DFT results

GGA-PBEsol gives HfGe (Pnma) a compression modulus of 140 GPa.
MS1 gives tetragonal La2CoO4 (I4/mmm, tetragonal) (remark: doubtful: the run may have ended in a false, metastable or unconverged electronic or spin state) a maximum site-projected spin moment of 0.951 μB. Experimentally, La2CoO4 (Cmce) has an ordered moment of 2.9 μB (for Co).
r²SCAN gives Pt3Ni3Cd2 (Pmmm, orthorhombic) (ferromagnetic) a net magnetization of 0.31 μ_B/atom.
r²SCAN predicts that Ga2AlB2As5 (Cm, monoclinic) (+0.5% biaxial strain parallel to (010)) has a harmonic mean of the directional hole effective masses of 0.205 m_e, an elastic strain energy of 0.678 meV per atom and a mean in-plane normal stress in the tension-positive convention of 1.133 GPa.
GGA-PBEsol gives TaVAl6 (Cmmm) a calculated E_gap of 0.00 eV.
HSE gives USn (R-3m, rhombohedral) (remark: doubtful: it relaxed to a cell whose proportions differ from the given one's by over 8%) a net magnetization of 1.09 μ_B/atom.
HSE predicts that GaAl2B2As5 (R3m, rhombohedral) has a calculated E_gap of 1.11 eV.
HSE predicts that MnPtAu2 (P4/mmm, tetragonal) (remark: not the ground state) has a N(E) within ~0.2 eV of E_F of 0.144 states/eV per atom, a spin polarisation of the electronic states near the Fermi level of 1.54 % and a maximum site-projected spin moment of 4.551 μB.
r²SCAN predicts that Ni2Co3In3 (P-62m, hexagonal) has an average volume per atom of 15.2 A^3/atom.
GGA-PBEsol predicts that K2SiAsP (Ima2, orthorhombic) (-2.4% [001] uniaxial strain) has an average volume per atom of 27.5 A^3/atom.
GGA-PBEsol predicts that NpNi2 (R-3m, rhombohedral) ([0001] axis strained by +1.5%, remaining dimensions unchanged) has an average nearest-neighbor distance of 2.578 Å, a shortest center-to-vertex distance in the Ni coordination polyhedron of 2.433 Å and a maximum first-shell bond length around nickel of 2.486 Å.
GGA-PBEsol gives ScBiS3 (R3c, rhombohedral) (-2% biaxial strain parallel to (0001)) an elastic strain energy of 6.292 meV per atom and a mean in-plane normal stress in the tension-positive convention of -2.127 GPa.
GGA-PBEsol predicts that hafnium titanate (HfTiO4) (P-42_1m, tetragonal) (-0.8% biaxial strain parallel to (001)) has a lattice strain perpendicular to the (001) planes of 0.519 %.
EAM (force field) gives Pd20AgAu3 (I4/mmm, tetragonal) (+2.4% [110] uniaxial strain) an elastic strain energy of 1.930 meV per atom and a σ (uniaxial, tension positive) of 1.721 GPa.
r²SCAN gives SrB2S4 (Cccm, orthorhombic) an electron effective mass m* of 0.61 m_e.
HSE predicts that Ti2FeIr2CoAl2 (P-4m2, tetragonal) has a N(E) within ~0.2 eV of E_F of 0.108 states/eV per atom, a spin polarisation of the electronic states near the Fermi level of 100 % and a maximum site-projected spin moment of 1.611 μB.